DFT results

According to transition-state theory on rev-vdW-DF2//r2SCAN+rVV10 (no better than guessing on published processes), the initial uptake of bis(2,4-dimethylpentadienyl)ruthenium after the inhibitor aniline (100 Pa; a layer with a one-molecule gap in each cell wherever it stays) on bare Ru(0001) versus amorphous Si3N4 with 4.3 NH2 and 4.3 NH per nm² (precursor at 10 Pa) (remark: this method missed its lab check on sticking probabilities; first steps on ideal surfaces, not a film's selectivity; one patch of a glass that a learned potential made; the slab has a lower form; this approach missed its lab check on selectivity; uptake on Ru(0001) may be too high) has a log10 of the uptake selectivity for Ru(0001) over Si3N4 (ratio of rates) at 150 °C of 13.0, a log10 of the uptake selectivity for Ru(0001) over Si3N4 (ratio of rates) at 250 °C of 10.3 and a log10 of the uptake selectivity for Ru(0001) over Si3N4 (ratio of rates) at 350 °C of 9.2.
At the DFT (r2SCAN) level, Al on Ga's site next to interstitial O in InGaZnO4 (P2/m) (Ga and Zn ordered in rows, charge 0, on the O site with 1 Ga at 1.94 Å and 3 In at 2.21 to 2.23 Å, atom: O with 1 Al at 1.84 Å, 2 Zn at 1.97 Å, 1 Ga at 2.01 Å and 1 O at 2.37 Å, 1.8 Å from the defect) shows a net Bader charge on O in the ground state of -1.40 e and a Bader charge difference Δq of O (defective minus pristine crystal) of -0.10 e.
At the ωB97M-V without VV10//ωB97X-D3(BJ) level, gaseous TaClBr2 (name: dibromochlorotantalum) (remark: not checked against measurements; a ground state's spin is unsure) shows an isotropic static electronic polarizability of 15.6 Å^3.
At the transition-state theory on ωB97M-V//r2SCAN+rVV10 level, the reaction O-H* + MoO2Cl2 → O-MoO2Cl* + HCl at a full inhibitor layer of 1,3-diisopropylimidazol-2-ylidene (bound by IiPr + H* → C9H17N2*; 0.7 per nm²) on OH-terminated amorphous SiO2 (4.1 OH nm⁻²) (supercell area 1.45 nm², p_gas = 10 Pa) (remark: not checked against measurements; from a constrained structure, not a true saddle; one patch of a glass that a learned potential made; the slab has a lower form; with estimated vibrations) shows a log10(net TOF / s⁻¹) at 250 °C, without competing reactions of 2.9, a log10(net TOF / s⁻¹) at 400 °C, without competing reactions of 3.8 and a log10(net TOF / s⁻¹) at 550 °C, without competing reactions of 3.2.